Task: estimate the r2SCAN molecular dynamics result for the recoil ejection of GaCl from the surface of initially bare amorphous InGaZnO4, then modified (added HCl: 6.0 per nm²) (kick along the outward normal to the group GaCl as a whole with ligands that it shared with its neighbours, which has 4 Ga-O and 1 Cl-Zn bonds to the surface and whose Ga lies 3.52 Å below the highest atom, 1.16 nm² cell at 0 K, one trajectory after a recoil of 14.28 eV) (remark: may be off, as the trajectory didn't conserve energy well; a learned potential made the glass).
Answer: potential energy change at 106.3 fs 7.56 eV, potential energy change at 133.3 fs 8.51 eV, potential energy change at 167.8 fs 9.31 eV, potential energy change at 202.3 fs 7.74 eV and potential energy change at 248.8 fs 8.37 eV

Q: What does r2SCAN molecular dynamics give for the recoil ejection of F from the surface of ($\bar{1}$11) surface of monoclinic HfO$_2$, originally clean, then dosed with 0.8 HF per nm² (F atom 0.81 Å below the topmost atom, with 2 F-Hf bonds to the surface, 8.47 eV recoil along the outward surface normal, 1.31 nm² cell, 0 K, single trajectory) (remark: the fragment may still share charge with the slab where its flight was stopped)?
A: The potential energy change at 5.91 fs is 0.91 eV, the potential energy change at 12.35 fs is 2.41 eV, the potential energy change at 18.33 fs is 3.49 eV, the potential energy change at 26.37 fs is 4.51 eV, the potential energy change at 35.26 fs is 5.24 eV and the potential energy change at 44.26 fs is 5.71 eV.

Task: estimate the r2SCAN molecular dynamics result for the recoil ejection of F from the surface of initially bare Mo(110), then modified (added F: 4.8 per nm²) (kick along the outward normal to the F atom, which has 3 F-Mo bonds to the surface and is outermost, 0.84 nm² cell at 0 K, one trajectory after a recoil of 5.613 eV) (remark: the fragment may still share charge with the slab where its flight was stopped).
Answer: potential energy change at 7.32 fs 0.84 eV, potential energy change at 15.6 fs 2.14 eV, potential energy change at 23.72 fs 3.06 eV, potential energy change at 35.4 fs 3.84 eV, potential energy change at 49.33 fs 4.24 eV and potential energy change at 62.14 fs 4.40 eV

Task: estimate the r2SCAN molecular dynamics result for one impact of a neutral 75 eV Ar atom on rearranged form of bare β-Si3N4(0001) (incident along the normal, aimed at a point 0.1 Å from the highest Si atom, on a line that passes 0.10 Å from Si 0.6 Å below the top and 1.66 Å from N at the top, slab at 0 K, depths below the host's highest atom, negative above it) (remark: one trajectory, not a mean).
Answer: potential energy change at 254.3 fs 18.74 eV